{"formula": "AlBP2", "sg": "P-4m2", "xc": "PBE", "remark": "doubtful: the cell and its end members may not have kept one structure", "mixing energy relative to AlP and BP in the F-43m structure [meV per atom]": 262.6}
{"formula": "Al3BP4", "sg": "P-43m", "xc": "MACE-MPA-0 (machine-learned potential)", "mixing energy relative to AlP and BP in the F-43m structure [meV per atom]": 164.2}